DFT results

4H-SiC, H$_\text{i}$, 4H polytype, +1 charge state, free-carrier scattering neglected, directionally averaged
functional: PBEsol (partly with r2SCAN force constants) + T-matrix and Boltzmann transport
remark: the same calculation in r2SCAN missed its lab check on dopants that give free carriers; the defect's scattering is probably a little low; rough, as an atom is too loosely held to be harmonic; rough, as it relaxed to another structure than r2SCAN's; that move may be an artifact of one k-point; rough, as its distortion may be an artifact of one k-point
lattice heat conductivity for 1 × 10¹⁷ defects per cubic centimetre at 300 K: 425 W m⁻¹ K⁻¹
κ$_{L}$ at 300 K with 1 × 10¹⁸ defects/cm³: 422 W m⁻¹ K⁻¹
κ$_{L}$ at 300 K with 1 × 10¹⁹ defects/cm³: 396 W m⁻¹ K⁻¹
phonon thermal conductivity at 300 K and a defect density of 1 × 10²⁰ cm⁻³: 292 W m⁻¹ K⁻¹
phonon thermal conductivity at 300 K and a defect density of 1 × 10²¹ cm⁻³: 159 W m⁻¹ K⁻¹

corundum-type Ga$_{2}$O$_{3}$, As$_\text{O}$, q = -1, defect density 1×10²⁰ cm⁻³, without phonon-carrier scattering, orientational average
functional: HSE06 (partly with r2SCAN force constants) + T-matrix and Boltzmann transport
remark: the same calculation in r2SCAN missed its lab check on dopants that give free carriers; the defect's scattering is probably a little low
lattice thermal conductivity at 300 K with defect scattering from force-constant changes only: 10.3 W m⁻¹ K⁻¹

hexagonal GaN, K$_\text{Ga}$, 1E20 defects/cc, defect charge -2, free-carrier scattering off
functional: r2SCAN + T-matrix and Boltzmann transport
remark: this method missed its lab check on dopants that give free carriers; the defect's scattering is probably a little low
κ$_{L}$ (⊥ c, 300 K): 95.3 W m⁻¹ K⁻¹
c-axis lattice thermal conductivity κ$_{L}$ at 300 K: 92.6 W m⁻¹ K⁻¹

diamond (C), Cu$_\text{i}$, 1E20 defects/cc, defect charge +1, free-carrier scattering off
functional: HSE06 (partly with r2SCAN force constants) + T-matrix and Boltzmann transport
remark: the same calculation in r2SCAN missed its lab check on dopants that give free carriers; may not be converged in the phonon mesh; from a small supercell, whose images affect the defect strongly
LTC at 300 K with the defect modelled as massless and altering only the interatomic force constants: 392 W m⁻¹ K⁻¹

zinc-blende AlSb, B$_\text{Al}$, charge state q = 0
functional: r2SCAN + T-matrix and Boltzmann transport
remark: this method missed its lab check
lattice heat conductivity for 1 × 10¹⁷ defects per cubic centimetre at 300 K: 62.7 W m⁻¹ K⁻¹
κ$_{L}$ at 300 K with 1 × 10¹⁸ defects/cm³: 61.8 W m⁻¹ K⁻¹
κ$_{L}$ at 300 K with 1 × 10¹⁹ defects/cm³: 54.9 W m⁻¹ K⁻¹
phonon thermal conductivity at 300 K and a defect density of 1 × 10²⁰ cm⁻³: 35.1 W m⁻¹ K⁻¹
phonon thermal conductivity at 300 K and a defect density of 1 × 10²¹ cm⁻³: 16.2 W m⁻¹ K⁻¹

α-Al2O3 [R-3c], Au on Al's site, charge -2, Au relaxed off the site, no free-carrier scattering, averaged over directions
functional: PBEsol (partly with r2SCAN force constants) + T-matrix and Boltzmann transport
remark: the same calculation in r2SCAN missed its lab check on dopants that give free carriers; the defect's scattering is probably a little low
lattice heat conductivity for 1 × 10¹⁷ defects per cubic centimetre at 300 K: 36.4 W m⁻¹ K⁻¹
κ$_{L}$ at 300 K with 1 × 10¹⁸ defects/cm³: 35.9 W m⁻¹ K⁻¹
κ$_{L}$ at 300 K with 1 × 10¹⁹ defects/cm³: 33.1 W m⁻¹ K⁻¹
phonon thermal conductivity at 300 K and a defect density of 1 × 10²⁰ cm⁻³: 22.9 W m⁻¹ K⁻¹
phonon thermal conductivity at 300 K and a defect density of 1 × 10²¹ cm⁻³: 8.27 W m⁻¹ K⁻¹

zinc-blende InP [#216], Cd$_\text{In}$, 1E20 defects/cc, defect charge -1, free-carrier scattering off
functional: PBEsol (partly with r2SCAN force constants) + T-matrix and Boltzmann transport
remark: the same calculation in r2SCAN missed its lab check on dopants that give free carriers
LTC at 300 K with the defect modelled solely by its mass difference ΔM: 51.0 W m⁻¹ K⁻¹

rock-salt MgO, Bi$_\text{Mg}$, 1E20 defects/cc, defect charge +1, free-carrier scattering off
functional: HSE06 (partly with r2SCAN force constants) + T-matrix and Boltzmann transport
remark: the same calculation in r2SCAN missed its lab check on dopants that give free carriers
LTC at 300 K with the defect modelled solely by its mass difference ΔM: 41.7 W m⁻¹ K⁻¹